Simulation summary

| Formula | System | Method | Remark | BE(S 2p3/2) relative to E<sub>vac</sub> of the surface prior to adsorption (single-line experimental calibration) [eV] |
|---|---|---|---|---|
| am-SiO<sub>2</sub> with a surface OH concentration of 4.1 per nm² | S atom (in a molecule with no bond to the surface; bonded to H and C; accepting an H bond from O, donating an H bond to O) of intact adsorbed PhSH, areal coverage of 0.69 per square nanometer | PBEsol ΔSCF on r²SCAN+rVV10 geometries | its lab check passed, but had no case like this; one small patch, and a learned potential made the glass; the surface is metastable, as it has a lower form | 169.08 |